First-principles data

r2SCAN+rVV10 run on hydroxylated (101) face of α-cristobalite SiO₂ with 4.9 OH nm⁻² present as single silanols, band of the Si-O stretch of OH bonded to Si (mixed with the bend of OH bonded to Si; motion of the slab's own bonds; the highest in wavenumber of 3 such; one mode per cell) at the reacting site after the step O-HfBr3* + H → O-HfBr2* + HBr (earlier: HfBr4 binds at O-H and loses Br as HBr), 1.6 nm² cell (remark: the product may have lower forms) finished: mean bond length ⟨r⟩ of the stretching bonds = 1.619 angstrom, axial component of the bond's Cartesian interatomic force constant = 27.7 eV/Å², share of the assigned vibration in the band = 48 %